First-principles data

Within HSE06 hybrid DFT, the (10-10) face of GaIn2La3 (P-3m1) (9.4 Å thin film) is found to have an average DOS within approximately ±0.2 eV of the Fermi level of 0.302 states/eV per atom.
Within HSE06 hybrid DFT, the (10-10) face of β-F6Na2Th (15.6 Å thin film) is found to have a calculated lowest direct bandgap of 8.623 eV.
Within r2SCAN meta-GGA, substitutional Zr on the Ta site (ZrTa) in Ca2LaO6Ta (R-3) (substitution level 1/7) is found to have a net spin magnetisation per cell of 1 μ_B and a highest spin moment of any atom of 0.090 μ_B.
Within PET-OMAD-S (machine-learned potential), Ag4Hg2S3SeSn2Te4 (Cm) is found to have an E_form of -0.1 eV per atom.
Within GGA-PBEsol, Ca5Ga (P4/mmm) is found to have an average DOS within approximately ±0.2 eV of the Fermi level of 0.963 states/eV per atom.
The (10-10) face of At3CsK2 (P-3m1) (13.5 Å thin film) was studied in GGA-PBEsol, where its IP equals 4.5 eV.
Al4As3Ga2P3 (Pmm2) was studied in r2SCAN+D3(BJ)-ATM, where its calculated largest eigenvalue gap in the neighborhood of the Fermi level equals 1.664 eV and its calculated energy of the lowest unoccupied state relative to the highest occupied state equals 1.664 eV.
The (001) face of As2HfNi (Pnma) (13.0 Å thin film) was studied in r2SCAN+rVV10, where its average DOS within approximately ±0.2 eV of the Fermi level equals 0.540 states/eV per atom.
Within N12-SX, Hf3Se8Ti (P2/m) is found to have a calculated bandgap energy of 0.7 eV.
A neutral vacant Ag site (VAg) in AgAuSn (F-43m) (24-atom cell, chemical potentials of the pure elements) was studied in r2SCAN+SOC (remark: doubtful: it includes the strain energy of another functional's geometry), where its defect formation enthalpy ΔH_f equals 0.5 eV.
Within r2SCAN meta-GGA, substitutional Zn on the Ag site (ZnAg) (site 1 of 7) in Ag7Au3In2 (P3m1) (substitution level 1/28) is found to have an average DOS within approximately ±0.4 eV of the Fermi level of 0.306 states/eV per atom.
The (11-20) surface of MgHg3Te4 (R3m) (4.6 Å film) was studied in GGA-PBEsol, where its electron affinity equals 3.6 eV.
The (110) face of S2Sc5 (C2/c) (11.0 Å thin film) was studied in vdW-DF3-opt2 (remark: doubtful: it includes the strain energy of another functional's geometry), where its surface energy per unit area equals 1.5 J/m^2.
Substitutional Ag on the Cu site (AgCu) (next to 8 Cu and 4 Rh) in Cu6NiRh (P4/mmm) (substitution level 1/24) was studied in PET-OMat-S (machine-learned potential), where its substitutional energy equals 0.6 eV.
Within HSE06 hybrid DFT, the (010) face of Au3Mg8Sn2 (Cmmm) (6.8 Å thin film) (remark: doubtful: it includes the strain energy of another functional's geometry) is found to have a surface energy per unit area of 0.8 J/m^2.
Within r2SCAN+rVV10, N2O2Pt (R-3m) is found to have a lattice parameter a of 3.134 Å.